DFT results

formula, space group, theory, remark, ΔE_mix vs. C2 BaAl2O4 and C2 BaGa2O4 [meV/atom]
triclinic BaAlGaO4, P1, LDA, doubtful: the cell and its end members may not have kept one structure, 10.89
triclinic Ba2AlGa3O8, P1, rev-vdW-DF2, doubtful: it includes the strain energy of another functional's geometry, 4.809